Computed values

With rev-vdW-DF2, we obtain for a thin film exposing the (110) face of MgY2Ag (ca. 10 Å thick, outermost silver exchanged for gold) a near-Fermi-level density of states (DOS, window half-width ≈ 0.2 eV) of 1.044 states/eV per atom.
With PET-MAD-S 1.6+D3(BJ) (machine-learned potential), we obtain for the (100) facet of CdZn2SSe2 (I-4m2) (slab thickness = 8.0 Å) a γ_surf of 0.54 J m-2.
With rVV10, we obtain for Al substituting for Se (site 2 of 2) in gamma-InSe (R3m) (1 in 14) (remark: doubtful) an energy of substitution of 2.57 eV.
With DFT (r2SCAN), we obtain for the (110) surface of Pd5Te (C2/m) (9.2 Å film) an average distance from each atom to its closest neighbor of 2.611 Å, a height difference between the highest and lowest nuclei in the film of 7.287 Å and a minimum distance between any two atoms of 2.558 Å.
Calculations on a niobium substitutional on tantalum in Ta3Al (Pm-3n) (on 1 of 24 sublattice sites) with hybrid DFT (HSE06) yield an energy of substitution of -0.17 eV.
Calculations on a thin film exposing the (110) face of WTiO4 (~7 Å thick ({100} of the parent tetragonal lattice), outermost O replaced by Te) with DFT (PBEsol) yield an average distance from each atom to its closest neighbor of 2.060 Å, a height difference Δz between the highest and lowest atoms of 8.983 Å and a minimum distance d_min from a substitution site to any atom in the rest of the slab of 2.607 Å.
Calculations on Cs2K3CuBi2 (R3m) with PET-OMat-S (machine-learned potential) yield a modulus of rigidity (Hill average) of 5.25 GPa, a Hill Young's modulus EH of 13.74 GPa, a maximum zone-centre vibrational frequency of the computational cell of 184.3 cm^-1, a mixing enthalpy with respect to R-3m Cs5CuBi2 and R-3m K5CuBi2 of -7.442 meV atom⁻¹, an isotropic Poisson ratio (VRH) of 0.310 and a longitudinal wave speed cL in a polycrystal of 2.119 km s⁻¹.
Calculations on Ti4MnIr (P4/mmm) with MACE-MPA-0 (machine-learned potential) yield a modulus of rigidity (Hill average) of 55.25 GPa, a Hill Young's modulus EH of 149.4 GPa, an elastic constant C11 of 257.9 GPa, an elastic constant C12 of 129.6 GPa, an elastic constant C13 of 126.8 GPa and an elastic constant C33 of 237.0 GPa.